[PBEsol] Hf2SnSe6, neutral Se vacancy in a sheet, 36-atom cell: calculated E_gap (HOMO-LUMO) = 0.454 eV
[GAM] Au2Zn3 (10-10) surface (P-3m1), 11.1 Å thick film (remark: doubtful: it includes the strain energy of another functional's geometry): surface formation energy = 0.72 J/m^2